Computed values

transition-state theory on r²SCAN+rVV10 gives the reaction B-O + H2S → B-SH + H-O of one molecule with one B-O bond in borophosphosilicate glass with three B and two P to 14 Si (modelled as Si28B6P4O75) (at one 1.38 Å bond picked as typical, with the attacked B bonded to 3 O, and the leaving O to 1 B and 1 P at an angle of 142° to the bond) (remark: not checked against measurements; the glass is a bond-switching model; no tunnelling or back reaction) a log10 of the prefactor in s⁻¹ (including the zero-point term, 25 °C) of 13.1, a log10 of the rate constant in s⁻¹ (once the molecule is beside the bond, 400 °C) of -2.1, a log10 of the rate per bond in s⁻¹ (in equilibrium with the gas at 1 bar, 400 °C) of -8.9, a log10 of the prefactor in s⁻¹ (including the zero-point term, 400 °C) of 12.4, a log10 of the rate constant in s⁻¹ (once the molecule is beside the bond, 900 °C) of 3.9 and a log10 of the rate per bond in s⁻¹ (in equilibrium with the gas at 1 bar, 900 °C) of -3.0.

transition-state theory on r²SCAN+rVV10 predicts that the reaction Si-H + CH3OH → Si-OCH3 + H2 of one molecule with one Si-H bond in hydrogenated amorphous SiC with 42 atomic percent hydrogen (simulated as Si40C44H60) (at one 1.48 Å bond picked as typical, with the attacked Si bonded to 1 H, 1 C and 2 Si, and the leaving H to 1 Si) (remark: not checked against measurements; the glass is a bond-switching model; no tunnelling or back reaction) has a log10 of the prefactor in s⁻¹ (including the zero-point term, 25 °C) of 15.3, a log10 of the rate constant in s⁻¹ (once the molecule is beside the bond, 400 °C) of -4.9, a log10 of the rate per bond in s⁻¹ (in equilibrium with the gas at 1 bar, 400 °C) of -15.2, a log10 of the prefactor in s⁻¹ (including the zero-point term, 400 °C) of 13.8, a log10 of the rate constant in s⁻¹ (once the molecule is beside the bond, 900 °C) of 2.7 and a log10 of the rate per bond in s⁻¹ (in equilibrium with the gas at 1 bar, 900 °C) of -6.9.

transition-state theory on r²SCAN+rVV10 predicts that the reaction Si-O + H2 → Si-H + H-O of one molecule with one Si-O bond in amorphous ZrSiO4 (at one 1.67 Å bond picked for a low product, with the attacked Si bonded to 4 O, and the leaving O to 1 Si and 2 Zr at angles of 98° and 105° to the bond) (remark: not checked against measurements; a learned potential made the glass; no tunnelling or back reaction) has a log10 of the prefactor in s⁻¹ (including the zero-point term, 25 °C) of 11.5, a log10 of the prefactor in s⁻¹ (including the zero-point term, 400 °C) of 11.6 and a log10 of the prefactor in s⁻¹ (including the zero-point term, 900 °C) of 11.5.

transition-state theory on r²SCAN+rVV10 gives the reaction Si-N + H2S → Si-SH + H-N of one molecule with one Si-N bond in a-SiOCN containing 11 at.% H (Si40O40N18C10H14 cell) (at one 1.74 Å bond picked for a low transition state, with the attacked Si bonded to 1 O, 1 N and 2 C, and the leaving N to 1 H and 2 Si at angles of 113° and 121° to the bond) (remark: not checked against measurements; the glass is a bond-switching model; rough, as the saddle's unstable mode wasn't resolved; the attacked bond doesn't fully break; no tunnelling or back reaction) a log10 of the prefactor in s⁻¹ (including the zero-point term, 25 °C) of 12.2, a log10 of the rate constant in s⁻¹ (once the molecule is beside the bond, 400 °C) of 6.3, a log10 of the rate per bond in s⁻¹ (in equilibrium with the gas at 1 bar, 400 °C) of 1.7, a log10 of the prefactor in s⁻¹ (including the zero-point term, 400 °C) of 12.0, a log10 of the rate constant in s⁻¹ (once the molecule is beside the bond, 900 °C) of 8.6 and a log10 of the rate per bond in s⁻¹ (in equilibrium with the gas at 1 bar, 900 °C) of 3.1.

transition-state theory on r²SCAN+rVV10 predicts that the reaction Si-O + CH3OH → Si-OCH3 + H-O of one molecule with one Si-O bond in low-k organosilicate glass (SiCOH) with a 1:1 CH3:Si ratio (Si22C22O33H66 supercell) (at one 1.62 Å bond picked as typical, with the attacked Si bonded to 3 O and 1 C, and the leaving O to 2 Si at an angle of 132° to the bond) (remark: not checked against measurements; the glass is a bond-switching model; no tunnelling or back reaction) has a log10 of the prefactor in s⁻¹ (including the zero-point term, 25 °C) of 13.8, a log10 of the rate constant in s⁻¹ (once the molecule is beside the bond, 400 °C) of -2.4, a log10 of the rate per bond in s⁻¹ (in equilibrium with the gas at 1 bar, 400 °C) of -6.3, a log10 of the prefactor in s⁻¹ (including the zero-point term, 400 °C) of 12.8, a log10 of the rate constant in s⁻¹ (once the molecule is beside the bond, 900 °C) of 3.8 and a log10 of the rate per bond in s⁻¹ (in equilibrium with the gas at 1 bar, 900 °C) of -1.4.

transition-state theory on r²SCAN+rVV10 predicts that the reaction As-Se + HF → As-F + H-Se of one molecule with one As-Se bond in vitreous As2Se3 (at one 2.49 Å bond picked for a low transition state, with the attacked As bonded to 3 Se, and the leaving Se to 2 As at an angle of 90° to the bond) (remark: not checked against measurements; a learned potential made the glass; no tunnelling or back reaction) has a log10 of the prefactor in s⁻¹ (including the zero-point term, 900 °C) of 13.1.